DFT results

The reaction MoCl5 → MoCl4* + Cl* at a full inhibitor layer of pentanenitrile (bound by BuCN → C5H8N* + ½ H2; 2.8 per nm²), less one molecule per cell, on pristine TiN(100) (surface cell area 1.78 nm²) was studied in r2SCAN+rVV10 (remark: an unconfirmed saddle; its electronic state is in doubt), where its reacting Mo–Cl bond distance at the saddle point equals 3.22 Å and its reacting Cl–Ti bond distance at the saddle point equals 2.52 Å.
The reaction MoCl5 → MoCl4* + Cl* at a full inhibitor layer of butanethiol (bound by BuSH → C4H9S* + ½ H2; 5.6 per nm²), less one molecule per cell, on pristine Cu(110) (surface cell area 1.08 nm²) was studied in r2SCAN+rVV10 (remark: the inhibitors move aside, over an unknown barrier), where its reacting Mo–Cl bond distance at the saddle point equals 2.84 Å, its reacting Mo–Cu bond distance at the saddle point equals 4.36 Å and its reacting Cl–Cu bond distance at the saddle point equals 3.84 Å.
The reaction MoCl5 → MoCl4* + Cl* at a full inhibitor layer of butanethiol (bound by BuSH → C4H9S* + ½ H2; 5.3 per nm²), less one molecule per cell, on (110)-oriented W with a (2×1) superstructure of O in threefold hollows (one O per two surface W atoms) (surface cell area 1.70 nm²) was studied in r2SCAN+rVV10 (remark: an unconfirmed saddle; the reference layer relaxed to a lower form), where its reacting Mo–Cl bond distance at the saddle point equals 2.51 Å and its reacting Cl–W bond distance at the saddle point equals 3.23 Å.
Within r2SCAN+rVV10, the reaction MoCl5 → MoCl4* + Cl* at a full inhibitor layer of FC6H4NH2 (bound by FC6H4NH2 → C6H5NF* + ½ H2; 2.6 per nm²), less one molecule per cell, on pristine Mo(110) (surface cell area 1.54 nm²) is found to have a shorter of the two reacting Mo-Cl distances at the TS of 2.54 Å, a longer of the two reacting Mo-Cl distances at the TS of 2.91 Å and a d(Mo–Mo) of the reacting atoms at the TS of 3.20 Å.